{"formula": "monoclinic LuYbO2Cl2", "sg": "No. 10", "xc": "rev-vdW-DF2", "mixing energy relative to YbOCl and LuOCl in the R-3m structure [meV per atom]": -0.087}